crystal; symmetry; case; theory; result
InAlSb2; R3m; -3% uniaxial strain along [0001], other dimensions held; PBE0@PBE; calculated E_g 1.54 eV
ordered AlTe0.25Se0.25S0.5; P3m1, trigonal; -; PET-OMAD-S+D3(BJ) (machine-learned potential); lowest zone-center optical phonon frequency (negative if imaginary) 30.02 1/cm
MnCoAs4; P2/m; -2% biaxial strain in the (001) plane; PBEsol; mean atomic volume 14.5 Å^3/atom
ordered Cd0.5Hg0.5Te; P-4m2, tetragonal; -; HSE06; calculated E_g 0.57 eV